Task: estimate the PET-OMat-S (machine-learned potential) result for BaCo2C2 (No. 139).
Answer: lowest optical phonon frequency at Γ (imaginary shown as negative) 95.48 cm-1

Task: estimate the HSE06 result for BaLa2Pt (No. 160).
Answer: lowest optical phonon frequency at Γ (imaginary shown as negative) 26.45 cm-1